Simulation summary

| Formula | Symmetry | experiment | Method | Result |
|---|---|---|---|---|
| tetragonal BCr | No. 141 | density = 6200 kg/m³ (tetragonal) | r2SCAN meta-GGA | density 6.33 g/cm³; cohesive energy 5.26 eV/atom; states at Fermi level 0.47 per eV per atom |
| CsKCd2F6 | P4/mmm | - | HSE06 hybrid DFT | calculated band gap 5.25 eV |